Simulation summary

LaScO3 (space group P21/m); r2SCAN meta-GGA (remark: doubtful); hole mass (harmonic mean over directions) 2.374 m_e
ordered AlAs0.75P0.25 (space group P-43m); AM05; hole mass (harmonic mean over directions) 0.253 m_e
ordered In0.75Ga0.25Se (space group Pm), 2D form, 2-layer; PBE+D3; hole mass (harmonic mean over directions) 2.099 m_e
Cs3Rb3Cl3IBr2 (space group Cmm2); GGA-PBE (remark: doubtful); hole mass (harmonic mean over directions) 1.422 m_e
ordered MgGe0.5Sn0.25Si0.25N2 (space group P1); optB88-vdW (remark: doubtful); hole mass (harmonic mean over directions) 0.607 m_e
HfZrSn2S8 (space group Pm); DFT-LDA; hole mass (harmonic mean over directions) 0.553 m_e
Sn2SiHfO8 (space group Pmmm); GGA-PBEsol; hole mass (harmonic mean over directions) 1.999 m_e
ordered GaAl0.5In0.5O3 (space group R3); GGA-PBE (remark: doubtful); hole mass (harmonic mean over directions) 1.672 m_e
ordered BiSBr0.5Cl0.5 (space group Pmn21); PBE+D3; hole mass (harmonic mean over directions) 0.753 m_e
Ga6As3PN2 (space group P1); GGA-PBEsol; hole mass (harmonic mean over directions) 0.449 m_e; energy of mixing from Ga3P2N and Ga3As2N in the Cmc21 structure 2.842 meV/atom
ordered Ta0.75Nb0.25N (space group C2); GGA-PBEsol; hole mass (harmonic mean over directions) 0.168 m_e; shear modulus (Hill average) 265.2 GPa; Young's modulus (Hill average) 637.7 GPa; highest zone-centre vibration of the computed cell 605.5 cm⁻¹; energy of mixing from NbN and TaN in the I41md structure -2.621 meV/atom; Poisson's ratio (Hill average) 0.202
CdPSe3 (space group R-3), sheet, 1 layer; LAK; hole mass (harmonic mean over directions) 0.556 m_e
Ag2Bi2TeSCl4 (space group Amm2); revPBE+D3(BJ); hole mass (harmonic mean over directions) 1.021 m_e
2H-WSSe, 2D form, 2-layer; DFT-LDA; hole mass (harmonic mean over directions) 1.070 m_e
ordered W0.5Mo0.5SSe (space group Cm), 2D form, layer count 1; SCAN (remark: doubtful); hole mass (harmonic mean over directions) 0.509 m_e
ordered K0.5Li0.5NbO3 (space group C2); GGA-PBEsol (remark: doubtful); hole mass (harmonic mean over directions) 1.714 m_e
SnSi4GeN8 (space group Pm); GGA-PBEsol; hole mass (harmonic mean over directions) 1.197 m_e; energy of mixing from SnGe5N8 and SnSi5N8 in the Pm structure -14.31 meV/atom
RbNaF2 (space group P4/mmm); r2SCAN meta-GGA (remark: doubtful); hole mass (harmonic mean over directions) 1.983 m_e
CdSnSi2O7 (space group C2); r2SCAN meta-GGA; hole mass (harmonic mean over directions) 1.820 m_e
PtZnO2 (space group P4/nmm), 2D form, 2-layer; DFT-LDA; hole mass (harmonic mean over directions) 1.397 m_e
Ga6P5As (space group C2); GLLB-SC; hole mass (harmonic mean over directions) 0.210 m_e
GeP (space group C2/m), sheet, 2 layers; DFT-LDA; hole mass (harmonic mean over directions) 0.367 m_e
Hf5ZrN8 (space group I-4); GGA-PBEsol (remark: doubtful); hole mass (harmonic mean over directions) 1.259 m_e
RbAlO2 (space group Pna21); r2SCAN meta-GGA; hole mass (harmonic mean over directions) 1.957 m_e
WMoTe4 (space group C2/m), sheet, 2 layers; PBE+D3(BJ) (remark: doubtful); hole mass (harmonic mean over directions) 4.978 m_e
SO6I2 (space group C2/c), 2D form, 2-layer; PBE+D3(BJ); hole mass (harmonic mean over directions) 0.841 m_e
BiSbSe2Te (space group C2/m), 2D form, layer count 1; PBE+D3(BJ); hole mass (harmonic mean over directions) 0.455 m_e
Hf2TiSnS8 (space group Cm), 2D form, layer count 1; PBE+D3(BJ); hole mass (harmonic mean over directions) 0.372 m_e
GeS2 (space group P42/nmc); PBE+D3(BJ) (remark: doubtful); hole mass (harmonic mean over directions) 1.187 m_e
ordered PbHf0.25Zr0.75S3 (space group Pm); GGA-PBE; hole mass (harmonic mean over directions) 0.548 m_e
SrCd3F8 (space group Pm-3m); GGA-PBEsol (remark: doubtful); hole mass (harmonic mean over directions) 2.438 m_e
ordered Ga0.2Al0.8As0.8Sb0.2 (space group R3m); GGA-PBE; hole mass (harmonic mean over directions) 0.195 m_e